First-principles data

Compound, Space group, Case, Functional, Result
Pt2NiPdTe8, "P-1, No. 2", -, r2SCAN+rVV10, theoretical density 8.981 g cm⁻³; mean NN distance 2.638 Å; a-axis length 6.591 Å; unit-cell parameter b 6.614 Å; c lattice constant 8.016 Å; mean bond length between the Te site and its 3 nearest neighbours 2.676 Å
SrBi2O4, C2/m, -, DSH, calculated band gap Eg 4.93 eV
cubic perovskite SrSiO3, -, "(001) biaxial strain, ε∥ = -1.5%, ε⊥ = 0", DFT (PBEsol), electron effective mass m* 0.35 m_e
IrAlF6, "R-3, No. 148", -, r2SCAN meta-GGA, calculated Eg^dir 2.781 eV
CsPbCO3H, "P-6m2, No. 187", at 4.5 gigapascals, DFT-LDA, mh* (harmonic average over directions) 0.064 m_e
C6HI2N3O6, "C2, No. 5", -, rVV10, a-axis length 10.41 Å; unit-cell parameter b 8.190 Å; c lattice constant 6.387 Å; theoretical density 2.884 g cm⁻³; mean NN distance 1.365 Å; β (conventional cell) 100.6 degrees
HfTi2Ga4, "Immm, No. 71", -, HISS, calculated band gap Eg 0.00 eV
Tl2CdSiS4, "I-42m, No. 121", with the lattice vectors of Tl2CdGeS4, WC, mh* (harmonic average over directions) 0.812 m_e
CeCu2Pb2, "I4/mmm, No. 139", -, DFT-LDA, net magnetization 0.17 μB/atom
Ni3Cu2Ga, "Cmmm, No. 65", uniaxial strain ε = +2% along [001], r2SCAN meta-GGA, longest Ga bond length in the first coordination shell 2.589 Å; average strain perpendicular to the loading direction -0.885 %
La6Co2Mn, P-31m, -, DFT (PBEsol), minimum optical phonon frequency ω_min at the Γ point (imaginary modes negative) -87.66 cm-1
Ir4NiCu, "P3m1, No. 156", -, DFT (PBEsol), E_form 0.10 eV per atom